Calculated properties

PtCu3 in Pm-3m by r2SCAN => shear elastic modulus 62 GPa, Young's modulus 167 GPa
MgMo2O4 in No. 216 by HSE06 => calculated VBM–CBM gap 2.7 eV
SnVO4 in Cmmm by Boltzmann equation in the hybrid HSE06 (remark: without scattering by spins) => anisotropy factor κ_lat(max)/κ_lat(min) at T = 300 K from the BTE with the HSE06 hybrid functional 1.86, lowest directional lattice thermal conductivity at 300 K from the Boltzmann transport equation with HSE06 12.94 W/mK, Tr(κ_ph)/3 at 300 K at the HSE06 level 18.46 W/mK
CaPd8 in No. 139 by r2SCAN => minimum over directions of the phonon-limited resistivity ρ at 300 K (r2SCAN, with SOC correction if any) 14.47 μΩ-cm